Calculated properties

[G0W0@PBEsol] tetragonal Mn2Fe3Ni3 in P-4m2, start: PBEsol: excited-electron lifetime at 2 eV from one-shot GW on top of PBEsol = 2.9 fs, hot-electron inelastic scattering length at 2 eV by G0W0 starting from PBEsol = 0.7 nm, G0W0/PBEsol hot-hole lifetime at 2 eV = 2.8 fs, hole inelastic mean free path at 2 eV (G0W0 on top of PBEsol) = 0.4 nm, hot-electron inelastic scattering length at 5 eV by G0W0 starting from PBEsol = 1.0 nm, majority-to-minority electron IMFP ratio λ↑/λ↓ at 2 eV from G₀W₀ with a PBEsol starting point = 40.1